Relaxed structures from a DFT study of Zn on Si's site at the Frank partial of interstitial type in Si (Fd-3m)

They can include metastable forms and reference structures, such as a clean host or a free molecule. Learned potentials proposed many of the starting structures, and made any amorphous part.

The defect in the dipole's cell (Si623Zn, charge -2), relaxed in r2SCAN:
624
Lattice="20.0514 -20.3168 -0.0005 20.2121 20.3168 -0.0013 0 0 15.3992" pbc="T T T"
Si 25.345 -12.404 0.015
Si 25.364 -10.063 0.048
Si 18.632 -9.757 0.017
Si 14.1 -9.142 0.006
Si 20.885 -9.015 0.034
Si 14.136 -6.751 0.043
Si 25.57 6.779 0.036
Si 18.811 9.019 0.034
Si 25.6 9.171 0.001
Si 21.062 9.767 0.014
Si 14.338 12.395 0.021
Si 27.65 -9.542 0.088
Si 27.654 -7.167 0.095
Si 20.919 -6.663 0.068
Si 29.927 -6.618 0.089
Si 23.199 -5.979 0.084
Si 16.37 -5.885 0.063
Si 29.94 -4.247 0.123
Si 23.257 -3.603 0.117
Si 16.396 -3.507 0.112
Si 25.542 -2.893 0.138
Si 11.813 -2.799 0.118
Si 18.674 -2.734 0.117
Si 21.052 2.745 0.115
Si 27.851 2.849 0.062
Si 23.327 3.522 0.103
Si 16.462 3.605 0.13
Si 23.342 5.902 0.057
Si 16.505 5.98 0.091
Si 9.776 6.553 0.124
Si 18.785 6.667 0.07
Si 12.043 7.133 0.11
Si 12.042 9.512 0.091
Si 14.326 10.051 0.053
Si 25.461 -0.463 0.169
Si 18.735 -0.363 0.183
Si 21.014 0.374 0.178
Si 14.175 2.897 0.16
Si 9.755 4.159 0.171
Si 27.648 0.386 0.316
Si 14.189 0.48 0.274
Si 11.927 -0.29 0.424
Si 8.296 -1.338 1.473
Si 6.008 -1.138 1.602
Si 31.17 1.294 1.568
Si 5.944 1.123 1.658
Si 33.5 1.137 1.695
Si 3.832 1.951 1.746
Si 22.071 18.346 1.739
Si 19.717 -19.148 1.763
Si 17.533 -15.993 1.849
Si 6.405 -4.77 1.842
Si 8.522 -3.632 1.842
Si 35.733 -1.933 1.793
Si 33.59 -1.12 1.757
Si 37.778 1.98 1.751
Si 31.126 3.636 1.845
Si 33.255 4.785 1.849
Si 22.136 16.003 1.839
Si 19.921 19.156 1.765
Si 24.105 -16.066 1.872
Si 19.732 -15.205 1.862
Si 26.434 -13.259 1.94
Si 13.041 -13.198 1.875
Si 19.733 -12.872 1.901
Si 15.23 -12.221 1.894
Si 21.971 -12.15 1.918
Si 15.253 -9.859 1.928
Si 10.801 -9.552 1.894
Si 17.487 -9.011 1.946
Si 10.874 -7.181 1.888
Si 33.32 -4.736 1.901
Si 35.611 -4.245 1.877
Si 6.352 4.733 1.897
Si 28.828 7.223 1.887
Si 22.213 9.027 1.941
Si 28.9 9.593 1.891
Si 24.443 9.883 1.922
Si 17.713 12.152 1.919
Si 24.454 12.242 1.887
Si 19.949 12.881 1.898
Si 26.64 13.22 1.867
Si 13.247 13.252 1.946
Si 19.939 15.213 1.859
Si 28.738 -10.454 2.019
Si 22 -9.815 1.955
Si 24.277 -9.195 1.975
Si 30.999 -7.517 2.024
Si 24.31 -6.833 2.002
Si 17.519 -6.647 1.984
Si 26.59 -6.224 2.018
Si 12.983 -6.005 1.97
Si 19.785 -5.879 1.998
Si 26.683 -3.825 2.032
Si 12.986 -3.577 2.033
Si 19.831 -3.515 2.036
Si 22.123 -2.791 2.047
Si 15.242 -2.722 2.044
Si 24.495 2.736 2.033
Si 19.899 3.527 2.036
Si 26.743 3.606 2.019
Si 19.93 5.891 1.997
Si 26.728 6.036 1.966
Si 13.112 6.202 2.039
Si 22.192 6.664 1.978
Si 15.393 6.824 2.013
Si 8.689 7.486 2.033
Si 15.416 9.187 1.98
Si 17.693 9.816 1.956
Si 10.956 10.426 2.02
Si 28.988 -3.232 2.056
Zn 28.721 -0.835 2.063
Si 22.177 -0.417 2.112
Si 24.462 0.338 2.137
Si 17.591 0.426 2.114
Si 17.611 2.801 2.057
Si 10.793 3.153 2.132
Si 13.074 3.798 2.075
Si 15.323 -0.331 2.171
Si 10.881 0.718 2.425
Si 8.825 -0.067 3.335
Si 5.027 -1.93 3.549
Si 30.63 0.153 3.566
Si 7.147 1.593 3.577
Si 34.6 1.948 3.575
Si 20.737 -18.345 3.69
Si 32.352 -1.575 3.682
Si 2.869 -1.163 3.653
Si 36.807 -1.142 3.682
Si 2.826 1.151 3.669
Si 36.761 1.174 3.659
Si 18.898 18.354 3.689
Si 20.812 -16.002 3.781
Si 23.032 -15.268 3.8
Si 16.434 -15.22 3.776
Si 23.064 -12.955 3.84
Si 16.403 -12.895 3.814
Si 18.622 -12.094 3.829
Si 11.949 -10.205 3.821
Si 9.723 -6.53 3.803
Si 5.196 -4.219 3.757
Si 9.749 -4.145 3.79
Si 32.237 -3.892 3.836
Si 7.439 3.878 3.819
Si 29.972 4.223 3.808
Si 34.471 4.243 3.764
Si 29.984 6.595 3.809
Si 32.104 7.753 3.806
Si 25.601 9.173 3.85
Si 27.754 10.249 3.817
Si 21.066 12.109 3.825
Si 27.812 12.611 3.797
Si 23.282 12.916 3.807
Si 16.617 12.956 3.84
Si 23.237 15.239 3.768
Si 16.64 15.271 3.801
Si 18.856 16.01 3.779
Si 25.346 -12.402 3.865
Si 25.366 -10.06 3.899
Si 18.639 -9.75 3.867
Si 27.652 -9.535 3.94
Si 14.103 -9.138 3.856
Si 20.893 -9.006 3.883
Si 27.653 -7.156 3.948
Si 14.138 -6.748 3.892
Si 20.934 -6.652 3.918
Si 23.22 -5.968 3.931
Si 16.372 -5.884 3.912
Si 23.335 3.522 3.946
Si 23.345 5.903 3.905
Si 16.505 5.98 3.94
Si 18.785 6.668 3.918
Si 25.573 6.781 3.886
Si 18.811 9.02 3.883
Si 12.041 9.513 3.943
Si 21.062 9.767 3.862
Si 14.325 10.051 3.903
Si 14.338 12.395 3.869
Si 29.92 -6.593 3.972
Si 29.933 -4.212 3.992
Si 23.293 -3.587 3.958
Si 16.398 -3.505 3.96
Si 25.607 -2.907 3.962
Si 11.813 -2.799 3.967
Si 18.678 -2.733 3.964
Si 25.778 -0.488 4.004
Si 18.741 -0.363 4.027
Si 21.023 0.374 4.017
Si 21.059 2.745 3.961
Si 14.175 2.897 4.009
Si 27.945 2.892 3.977
Si 16.462 3.606 3.978
Si 9.754 4.16 4.022
Si 9.775 6.554 3.974
Si 12.042 7.134 3.961
Si 14.188 0.48 4.124
Si 11.926 -0.29 4.274
Si 28.171 0.421 4.287
Si 8.294 -1.338 5.324
Si 31.425 1.424 5.433
Si 6.005 -1.138 5.451
Si 33.682 -1.116 5.538
Si 5.941 1.123 5.507
Si 33.696 1.149 5.507
Si 19.717 -19.146 5.609
Si 35.801 -1.947 5.601
Si 3.829 1.951 5.594
Si 37.779 1.983 5.595
Si 22.069 18.348 5.587
Si 19.918 19.158 5.609
Si 24.105 -16.066 5.722
Si 17.534 -15.989 5.695
Si 19.734 -15.202 5.71
Si 13.06 -13.175 5.73
Si 19.736 -12.869 5.75
Si 15.245 -12.209 5.746
Si 10.803 -9.55 5.746
Si 10.875 -7.18 5.739
Si 6.404 -4.769 5.691
Si 35.623 -4.251 5.727
Si 8.521 -3.632 5.692
Si 31.18 3.713 5.725
Si 6.352 4.734 5.747
Si 33.298 4.818 5.709
Si 28.829 7.231 5.745
Si 28.9 9.599 5.745
Si 24.454 12.243 5.736
Si 19.949 12.881 5.746
Si 26.639 13.221 5.717
Si 19.94 15.214 5.706
Si 22.135 16.005 5.687
Si 26.434 -13.258 5.79
Si 21.974 -12.146 5.768
Si 15.26 -9.85 5.778
Si 22.004 -9.809 5.805
Si 24.283 -9.186 5.825
Si 17.493 -9.005 5.795
Si 17.524 -6.642 5.832
Si 12.983 -6.005 5.82
Si 19.791 -5.875 5.845
Si 33.33 -4.739 5.759
Si 19.93 5.891 5.844
Si 26.728 6.052 5.819
Si 22.192 6.663 5.825
Si 22.213 9.027 5.789
Si 15.416 9.187 5.829
Si 17.693 9.817 5.805
Si 24.443 9.883 5.771
Si 17.713 12.153 5.767
Si 13.252 13.251 5.796
Si 28.739 -10.45 5.87
Si 31.003 -7.516 5.881
Si 24.316 -6.821 5.856
Si 26.599 -6.21 5.878
Si 26.651 -3.801 5.909
Si 12.985 -3.577 5.881
Si 19.84 -3.51 5.879
Si 22.138 -2.789 5.884
Si 15.243 -2.722 5.891
Si 22.229 -0.416 5.91
Si 24.547 0.339 5.922
Si 24.505 2.738 5.868
Si 17.612 2.801 5.903
Si 19.901 3.527 5.88
Si 26.738 3.626 5.882
Si 13.073 3.798 5.925
Si 13.111 6.203 5.889
Si 15.393 6.824 5.862
Si 8.689 7.488 5.884
Si 10.957 10.427 5.874
Si 28.927 -3.155 5.958
Si 15.325 -0.332 6.018
Si 17.593 0.426 5.956
Si 10.792 3.153 5.981
Si 28.868 -0.706 6.333
Si 10.876 0.718 6.275
Si 8.819 -0.066 7.187
Si 30.888 0.093 7.261
Si 5.025 -1.929 7.399
Si 7.139 1.593 7.429
Si 20.736 -18.345 7.54
Si 32.545 -1.581 7.492
Si 2.867 -1.162 7.503
Si 36.811 -1.142 7.526
Si 2.824 1.152 7.519
Si 36.797 1.173 7.524
Si 34.65 1.954 7.452
Si 18.902 18.355 7.538
Si 20.812 -16.001 7.631
Si 23.032 -15.267 7.649
Si 16.449 -15.216 7.631
Si 5.196 -4.218 7.606
Si 9.748 -4.144 7.64
Si 34.492 4.247 7.625
Si 27.81 12.614 7.648
Si 23.237 15.241 7.617
Si 18.862 16.01 7.629
Si 23.066 -12.953 7.69
Si 16.41 -12.892 7.667
Si 25.348 -12.398 7.715
Si 18.627 -12.093 7.68
Si 11.949 -10.208 7.673
Si 25.369 -10.054 7.749
Si 18.638 -9.751 7.717
Si 14.103 -9.139 7.706
Si 20.89 -9.009 7.733
Si 14.139 -6.748 7.741
Si 9.722 -6.529 7.654
Si 32.252 -3.873 7.68
Si 7.438 3.877 7.669
Si 29.942 4.198 7.663
Si 23.343 5.9 7.75
Si 29.974 6.58 7.665
Si 25.568 6.785 7.738
Si 32.099 7.747 7.658
Si 18.811 9.02 7.731
Si 25.598 9.176 7.701
Si 21.061 9.768 7.71
Si 27.751 10.252 7.67
Si 21.066 12.11 7.674
Si 14.341 12.394 7.72
Si 23.281 12.918 7.656
Si 16.62 12.955 7.692
Si 16.647 15.27 7.654
Si 27.656 -9.529 7.791
Si 27.658 -7.147 7.803
Si 20.925 -6.657 7.768
Si 29.923 -6.566 7.815
Si 23.206 -5.974 7.784
Si 16.373 -5.883 7.76
Si 23.26 -3.598 7.817
Si 16.4 -3.505 7.806
Si 25.547 -2.893 7.839
Si 11.812 -2.799 7.816
Si 18.681 -2.732 7.807
Si 21.048 0.373 7.836
Si 21.058 2.745 7.804
Si 27.896 2.832 7.818
Si 23.333 3.516 7.789
Si 16.461 3.605 7.824
Si 16.504 5.98 7.788
Si 9.775 6.554 7.824
Si 18.784 6.668 7.766
Si 12.042 7.133 7.812
Si 12.042 9.513 7.795
Si 14.326 10.05 7.753
Si 29.94 -4.166 7.859
Si 25.548 -0.471 7.943
Si 18.756 -0.362 7.857
Si 14.174 2.895 7.856
Si 9.754 4.159 7.871
Si 14.185 0.478 7.968
Si 11.924 -0.291 8.12
Si 27.79 0.314 8.141
Si 8.288 -1.337 9.175
Si 31.39 1.367 9.233
Si 5.998 -1.138 9.305
Si 33.738 -1.106 9.418
Si 5.934 1.123 9.361
Si 33.672 1.156 9.354
Si 22.069 18.347 9.439
Si 19.729 -19.147 9.469
Si 6.403 -4.766 9.542
Si 8.521 -3.631 9.542
Si 35.841 -1.946 9.468
Si 3.82 1.95 9.45
Si 37.796 1.983 9.461
Si 22.138 16.004 9.538
Si 19.919 19.157 9.462
Si 24.103 -16.067 9.572
Si 17.541 -15.989 9.551
Si 19.738 -15.203 9.563
Si 26.434 -13.257 9.64
Si 13.055 -13.187 9.579
Si 19.737 -12.87 9.601
Si 15.24 -12.215 9.595
Si 21.975 -12.147 9.619
Si 15.256 -9.856 9.628
Si 10.801 -9.552 9.596
Si 17.489 -9.01 9.645
Si 10.874 -7.182 9.588
Si 33.332 -4.737 9.604
Si 35.627 -4.248 9.577
Si 31.17 3.668 9.558
Si 6.351 4.734 9.597
Si 33.284 4.801 9.556
Si 28.821 7.226 9.596
Si 22.211 9.028 9.637
Si 28.897 9.595 9.595
Si 24.439 9.89 9.619
Si 17.716 12.151 9.618
Si 24.451 12.248 9.585
Si 19.951 12.88 9.597
Si 26.637 13.223 9.568
Si 13.255 13.253 9.644
Si 19.943 15.213 9.558
Si 28.739 -10.449 9.719
Si 22.002 -9.811 9.656
Si 24.28 -9.188 9.676
Si 31.003 -7.5 9.727
Si 24.308 -6.825 9.707
Si 17.517 -6.647 9.682
Si 26.59 -6.21 9.729
Si 12.983 -6.006 9.67
Si 19.781 -5.881 9.696
Si 12.986 -3.578 9.73
Si 19.821 -3.518 9.732
Si 22.108 -2.793 9.743
Si 15.243 -2.723 9.739
Si 24.471 2.739 9.729
Si 17.609 2.8 9.749
Si 19.895 3.526 9.725
Si 26.719 3.608 9.726
Si 19.927 5.891 9.691
Si 26.719 6.039 9.666
Si 13.114 6.198 9.737
Si 22.189 6.664 9.67
Si 15.395 6.822 9.712
Si 8.69 7.489 9.733
Si 15.419 9.185 9.678
Si 17.695 9.815 9.655
Si 10.956 10.436 9.719
Si 26.629 -3.802 9.76
Si 28.906 -3.155 9.819
Si 22.135 -0.417 9.793
Si 24.394 0.344 9.831
Si 17.593 0.425 9.791
Si 10.793 3.151 9.83
Si 13.075 3.794 9.773
Si 15.325 -0.332 9.859
Si 28.814 -0.715 10.12
Si 10.881 0.716 10.124
Si 8.824 -0.067 11.034
Si 30.843 0.077 11.077
Si 5.017 -1.929 11.253
Si 32.519 -1.585 11.324
Si 7.144 1.593 11.275
Si 34.63 1.949 11.304
Si 20.725 -18.348 11.408
Si 2.856 -1.163 11.361
Si 36.829 -1.14 11.396
Si 2.816 1.151 11.38
Si 36.783 1.174 11.377
Si 18.914 18.355 11.4
Si 20.811 -16.004 11.485
Si 23.031 -15.269 11.501
Si 16.442 -15.22 11.481
Si 23.064 -12.954 11.541
Si 16.406 -12.896 11.517
Si 18.623 -12.096 11.53
Si 11.946 -10.214 11.522
Si 7.599 -7.703 11.498
Si 9.723 -6.529 11.503
Si 5.195 -4.218 11.458
Si 9.75 -4.144 11.489
Si 32.246 -3.878 11.524
Si 7.438 3.877 11.518
Si 29.937 4.178 11.498
Si 34.483 4.243 11.474
Si 29.974 6.565 11.507
Si 32.094 7.74 11.504
Si 25.595 9.181 11.545
Si 27.75 10.253 11.518
Si 21.065 12.109 11.526
Si 23.28 12.917 11.509
Si 16.623 12.954 11.541
Si 23.236 15.24 11.471
Si 16.649 15.269 11.502
Si 18.864 16.01 11.48
Si 25.347 -12.4 11.565
Si 25.367 -10.057 11.599
Si 18.634 -9.754 11.567
Si 27.654 -9.531 11.64
Si 14.1 -9.143 11.556
Si 20.886 -9.013 11.583
Si 14.135 -6.752 11.592
Si 20.919 -6.662 11.618
Si 23.198 -5.979 11.634
Si 16.368 -5.887 11.611
Si 23.307 3.529 11.641
Si 23.332 5.908 11.6
Si 16.506 5.978 11.639
Si 18.786 6.666 11.617
Si 25.558 6.793 11.578
Si 18.811 9.018 11.583
Si 12.044 9.508 11.635
Si 21.062 9.766 11.562
Si 14.328 10.048 11.601
Si 14.344 12.392 11.567
Si 27.654 -7.15 11.651
Si 29.919 -6.567 11.665
Si 29.933 -4.167 11.713
Si 23.244 -3.604 11.667
Si 16.392 -3.509 11.659
Si 25.528 -2.897 11.69
Si 11.815 -2.799 11.666
Si 18.668 -2.736 11.662
Si 18.709 -0.365 11.716
Si 20.972 0.375 11.701
Si 21.037 2.747 11.656
Si 27.881 2.821 11.659
Si 14.177 2.895 11.708
Si 16.464 3.603 11.676
Si 9.755 4.157 11.72
Si 9.776 6.552 11.672
Si 12.044 7.13 11.656
Si 25.508 -0.475 11.785
Si 14.195 0.478 11.819
Si 11.931 -0.29 11.97
Si 27.762 0.295 11.951
Si 8.294 -1.338 13.022
Si 31.347 1.35 13.072
Si 6.005 -1.138 13.151
Si 5.944 1.123 13.208
Si 33.633 1.148 13.199
Si 19.696 -19.147 13.332
Si 35.814 -1.945 13.317
Si 33.703 -1.114 13.264
Si 3.832 1.95 13.297
Si 37.751 1.977 13.332
Si 22.059 18.349 13.301
Si 19.904 19.157 13.333
Si 24.105 -16.067 13.422
Si 17.53 -15.994 13.403
Si 19.73 -15.207 13.414
Si 13.05 -13.193 13.427
Si 15.235 -12.219 13.444
Si 10.8 -9.553 13.444
Si 10.874 -7.182 13.437
Si 6.404 -4.768 13.392
Si 33.335 -4.743 13.446
Si 35.626 -4.25 13.422
Si 8.522 -3.631 13.392
Si 31.159 3.656 13.4
Si 6.352 4.733 13.446
Si 33.274 4.794 13.404
Si 28.821 7.221 13.437
Si 28.898 9.591 13.44
Si 24.453 12.242 13.437
Si 19.949 12.881 13.449
Si 26.638 13.222 13.417
Si 19.939 15.214 13.411
Si 22.135 16.005 13.391
Si 26.434 -13.26 13.489
Si 19.732 -12.874 13.452
Si 21.97 -12.151 13.469
Si 15.253 -9.859 13.478
Si 21.998 -9.815 13.505
Si 24.276 -9.193 13.525
Si 17.485 -9.013 13.495
Si 17.514 -6.65 13.533
Si 12.982 -6.006 13.52
Si 19.777 -5.884 13.547
Si 26.693 3.633 13.548
Si 19.928 5.891 13.547
Si 26.709 6.051 13.5
Si 22.19 6.663 13.528
Si 22.212 9.027 13.491
Si 15.418 9.186 13.529
Si 17.694 9.816 13.506
Si 24.442 9.883 13.472
Si 17.713 12.153 13.471
Si 13.256 13.247 13.489
Si 28.739 -10.455 13.566
Si 31.009 -7.53 13.56
Si 24.304 -6.83 13.556
Si 26.585 -6.218 13.578
Si 26.62 -3.812 13.604
Si 12.985 -3.578 13.582
Si 19.817 -3.521 13.584
Si 22.102 -2.796 13.596
Si 15.242 -2.723 13.593
Si 22.096 -0.419 13.628
Si 24.454 2.742 13.568
Si 17.609 2.8 13.606
Si 19.896 3.527 13.585
Si 13.076 3.796 13.624
Si 13.113 6.201 13.587
Si 15.395 6.823 13.562
Si 8.689 7.485 13.582
Si 10.959 10.417 13.56
Si 28.892 -3.164 13.671
Si 15.323 -0.331 13.721
Si 24.335 0.346 13.651
Si 17.589 0.426 13.662
Si 10.794 3.152 13.68
Si 28.757 -0.713 13.952
Si 10.883 0.716 13.973
Si 8.826 -0.068 14.883
Si 30.785 0.052 14.917
Si 5.029 -1.93 15.099
Si 7.148 1.593 15.126
Si 20.739 -18.346 15.245
Si 32.476 -1.596 15.172
Si 2.872 -1.163 15.207
Si 2.828 1.151 15.221
Si 36.712 1.171 15.247
Si 34.534 1.927 15.189
Si 20.811 -16.003 15.333
Si 23.031 -15.269 15.35
Si 16.43 -15.228 15.331
Si 5.196 -4.219 15.308
Si 9.75 -4.145 15.339
Si 36.769 -1.145 15.266
Si 29.924 4.179 15.334
Si 34.467 4.23 15.325
Si 27.812 12.611 15.346
Si 23.237 15.239 15.319
Si 18.855 16.011 15.332
Si 18.871 18.358 15.263
Si 23.063 -12.956 15.39
Si 16.398 -12.902 15.366
Si 18.617 -12.1 15.38
Si 11.946 -10.213 15.37
Si 9.723 -6.53 15.352
Si 32.24 -3.897 15.361
Si 7.44 3.877 15.368
Si 29.972 6.564 15.351
Si 32.091 7.742 15.351
Si 27.752 10.249 15.366
Si 21.066 12.109 15.376
Si 23.282 12.916 15.358
Si 16.616 12.958 15.394
Si 16.64 15.274 15.356
